r2SCAN run on O interstitial at the asymmetric 77° (9 -5 -4 -3)/(-3 8 -5 -7) grain boundary in hcp Ru, MLIP stability rank 10/116 (rank 1 most stable), solute coverage 1.09 atoms/nm² finished: shortest O-Ru contact = 2.00 angstrom, O solute Bader net charge = -1.00 e, Voronoi volume of the O solute = 10.8 Å3